| Compound | Symmetry | Case | Method | Remark | Isotropic hyperfine parameter a for ²⁷Al [MHz] | b(²⁷Al) = (A∥ − A_iso)/2 [MHz] |
|---|---|---|---|---|---|---|
| corundum (Al2O3) | - | substitutional technetium on the aluminum site, charge -1, spin 1/2, about C3 symmetry, nucleus: Al with 6 O at 1.81 to 1.99 Å, 3.52 Å from the atom with the most spin, mean of 3 alike | r2SCAN on HSE06 geometries | the isotropic part lacks core polarization | -2.45 | 0.38 |
| wurtzite AlN | P63mc | Sr on Al's site, charge +1, spin 1, about Cs symmetry, nucleus: Al with 4 N at 1.87 to 1.90 Å, 4.5 Å from the atom with the most spin, mean of 2 alike | r2SCAN on HSE06 geometries | the isotropic part lacks core polarization | 2.76 | 0.94 |